Calculated properties

transition-state theory on ωB97M-V//r²SCAN+rVV10 run on a-SiO2 with an OH site density of 4.1 sites/nm², reaction [C2F3O2]* + Ru(tmm)(CO)3 → [C2F3O2]Ru(tmm)(CO)2* + CO (Ru(tmm)(CO)3 = tricarbonyl(trimethylenemethane)ruthenium) at a full inhibitor layer of CF3COOH (bound by CF3COOH + OH* → C2O2F3* + H2O; 3.4 per nm²), less one molecule per cell,, supercell area 1.45 nm², p_gas = 10 Pa (remark: not checked against measurements; an unconfirmed saddle; one patch of a glass that a learned potential made; the slab has a lower form; with estimated vibrations) finished: Arrhenius activation energy referenced to the adsorbed state at 250 °C = 1.55 eV, log10 of the rate constant from the adsorbed state in s⁻¹ at 250 °C = -3.0, log10(k_rev/s⁻¹) at 250 °C = 11.3, log10 of the probability of reaction per gas-surface collision at 250 °C = -15.2
transition-state theory on optB88-vdW//r²SCAN+rVV10 run on amorphous Si3N4 with F and NH surface densities of 4.3 and 4.3 nm⁻², respectively, reaction SiMe3(NMe2) → SiMe3* + NMe2* (opening one of the surface's Si-N bonds; SiMe3(NMe2) = (dimethylamino)trimethylsilane), supercell area 1.16 nm², p_gas = 10 Pa (remark: r2SCAN+rVV10 missed its lab check on sticking probabilities; its edge-sharing tetrahedra may be unusually reactive; one patch of a glass that a learned potential made; the saddle covers only part of the step; the slab has a lower form; with estimated vibrations) finished: Arrhenius activation energy referenced to the adsorbed state at 250 °C = 1.04 eV, log10 of the rate constant from the adsorbed state in s⁻¹ at 250 °C = 0.6, log10(k_rev/s⁻¹) at 250 °C = 2.5, log10 of the site-normalised forward rate (s⁻¹) at 250 °C, reverse step neglected = -5.5
transition-state theory on rev-vdW-DF2//r²SCAN+rVV10 run on bare Ru(0001) slab, reaction Hf(NEtMe)4 → C12H31HfN4* + H* (by C-H scission; Hf(NEtMe)4 = tetrakis(ethylmethylamido)hafnium) at a full inhibitor layer of trimethoxy(propyl)silane (bound by Si(nPr)(OMe)3 → SiC6H15O3* + ½ H2; 1.9 per nm²), supercell area 1.57 nm², p_gas = 10 Pa (remark: not checked against measurements; an unconfirmed saddle; the inhibitors move aside, over an unknown barrier; with estimated vibrations) finished: Arrhenius activation energy referenced to the adsorbed state at 250 °C = 1.05 eV, log10 of the rate constant from the adsorbed state in s⁻¹ at 250 °C = -0.4, log10(k_rev/s⁻¹) at 250 °C = 6.2, log10 of the probability of reaction per gas-surface collision at 250 °C = -14.6
transition-state theory on r²SCAN+rVV10 run on amorphous HfO2 with 6.7 OH per nm², carrying the product of O-H* + RuO4 → O-RuO3(OH)*, reaction RuO3(OH)* + H2 → (RuO3(OH)·H2)* (with its H-H bond parted), 1.19 nm² cell, gas at 10 Pa (remark: not checked against measurements; one patch of a glass that a learned potential made) finished: Arrhenius activation energy referenced to the adsorbed state at 250 °C = 0.23 eV, log10 of the frequency factor for reaction of the adsorbed molecule in s⁻¹ at 250 °C = 10.8, log10 of the rate constant from the adsorbed state in s⁻¹ at 250 °C = 8.6, log10(k_rev/s⁻¹) at 250 °C = -19.4, log10 of the probability of reaction per gas-surface collision at 250 °C = -3.8